DFT results

Ca2Pd3Zn (R-3m) was studied in MACE-MPA-0 (machine-learned potential) (remark: without LO-TO splitting), where its highest Γ-point phonon frequency equals 214 cm⁻¹.
Within HSE, CaNi2Sn2O7 (I4/mmm) (remark: not the ground state; without LO-TO splitting) is found to have a highest Γ-point phonon frequency of 861 cm⁻¹.